Simulation summary

compound & symmetry & system & theory & remark & ΔE_sub [eV] \\
\hline
Cu2CdSnSSe3 & Cm & Te substituting for Se (site 2 of 2), 1 in 12 & r2SCAN+SOC & doubtful: it includes the strain energy of another functional's geometry & 0.53 \\
Fe7CoB4 & Amm2 & Mn_Fe defect (site 2 of 5), site fraction 1/21 & BEEF-vdW & doubtful: it includes the strain energy of another functional's geometry & 0.00 \\
ordered Cd0.25Zn0.75Se & Amm2 & Sb_Se defect (next to 2 Cd and 2 Zn), site fraction 1/16 & r2SCAN+D4 & doubtful: it includes the strain energy of another functional's geometry & 2.71 \\
Ca2Pd6Sb & C2/m & Li_Pd defect (10-fold site), site fraction 1/24 & hybrid DFT (HSE06) & doubtful: it includes the strain energy of another functional's geometry & 0.07 \\
niobium diselenide & P63/mmc & Al_Nb defect (site 1 of 2), site fraction 1/12 & HSE06+D3(BJ) & - & 1.42 \\
Rb2NbSeCl5 & I4mm & W substituting for Nb, 1 in 4 & DFT-PBEsol & - & 2.28 \\
Pd5Si & Cmcm & Sb substituting for Si, 1 in 6 & DFT-PBEsol & - & 1.41 \\
La3Pt4 & R-3 & Lu_La defect, site fraction 1/12 & r2SCAN-L & doubtful: it includes the strain energy of another functional's geometry & 0.10 \\
NaInSb & P1 & As_Sb defect (8-fold site), site fraction 1/12 & r2SCAN+SOC & doubtful: it includes the strain energy of another functional's geometry & -0.20 \\
WMo2Cr & P4mm & Ta substituting for W, 1 in 8 & DFT-PBEsol & - & -0.46 \\
In4Ga4P3As5 & Pm & C_As defect (site 3 of 5), site fraction 1/10 & SCAN+rVV10 & doubtful: it includes the strain energy of another functional's geometry & 2.74 \\
Ta2GaC MAX phase & P63/mmc & Pd substituting for Ta, 1 in 16 & hybrid DFT (HSE06) & - & 2.18 \\
Co2AuSi4 & R-3m & Li_Au defect, site fraction 1/4 & vdW-DF3-opt2 & doubtful: it includes the strain energy of another functional's geometry & 0.25 \\
RuRh2NiAl4 & Amm2 & Co_Ni defect, site fraction 1/4 & hybrid DFT (HSE06) & - & 0.47 \\
HgIn2PbCl4 & C2/m & Sn_In defect, site fraction 1/6 & SevenNet-l3i5 (machine-learned potential) & - & 0.54 \\
Sc4HfRu & P4/mmm & Y substituting for Sc (13-fold site), 1 in 16 & DFT (r2SCAN) & - & 0.49 \\
Ti2Rh & I4/mmm & Lu substituting for Ti, 1 in 18 & r2SCAN+SOC & doubtful: it includes the strain energy of another functional's geometry & 1.03 \\
Fe2Co & I4/mmm & Mn substituting for Co, 1 in 9 & DFT (r2SCAN) & - & 1.04 \\
La2PdCu3Sn4 & C222 & Ga_Sn defect (site 2 of 3), site fraction 1/12 & hybrid DFT (HSE06) & doubtful: it includes the strain energy of another functional's geometry & -0.03 \\
La2Pd6B & R-3m & Al_B defect, site fraction 1/4 & DFT-PBEsol & - & -0.87 \\
LaZnC & C2/m & Cu_Zn defect, site fraction 1/8 & DFT (r2SCAN) & - & 0.39 \\
UReB3 & P63/mmc & La_U defect, site fraction 1/6 & DFT (r2SCAN) & - & 1.54 \\
ZrTiIr2Co2Zn2 & P-4m2 & Na substituting for Zr, 1 in 4 & hybrid DFT (HSE06) & doubtful: it includes the strain energy of another functional's geometry & 4.74 \\
β-Nb2C & P-31m & Si substituting for Nb, 1 in 18 & hybrid DFT (HSE06) & doubtful: it includes the strain energy of another functional's geometry & 2.90 \\
Ag5Al6 & C2/m & Ge_Al defect (next to 2 Ag and 10 Al), site fraction 1/18 & PET-MAD-S 1.6 (machine-learned potential) & - & 0.54 \\
Pt6AuGa & P4/mmm & Li_Au defect, site fraction 1/4 & PET-OMAD-S (machine-learned potential) & - & -1.64 \\
hexagonal-diamond Ge & P63/mmc & Bi substituting for Ge, 1 in 48 & DFT (LDA) & doubtful: it includes the strain energy of another functional's geometry & 1.17 \\
TaNbRu5Co & P4/mmm & Pt substituting for Co, 1 in 4 & BEEF-vdW & doubtful: it includes the strain energy of another functional's geometry & -0.91 \\
antarcticite (CaH12O6Cl2) & - & N_O defect (3-fold site), site fraction 1/12 & hybrid DFT (HSE06) & - & 4.27 \\
MgIn2HfO6 & R3 & Si_In defect (site 1 of 2), site fraction 1/8 & DFT (r2SCAN) & - & -0.09 \\
L12 TaRh3 & - & Sb_Ta defect, site fraction 1/8 & TM & - & 0.90 \\
CsMg2Cd2As3 & Pmmm & Zn substituting for Cd, 1 in 8 & PET-OMat-S (machine-learned potential) & - & -0.12 \\